Formula  Symmetry  Theory  Perceptual lightness L*  a* value  b*  Metric chroma C*_ab
monoclinic Ca6CuN  C2/m  r²SCAN+rVV10  77  -2  23  23
La3Ru2Ge7  Cmmm  r2SCAN  77  -2  2  2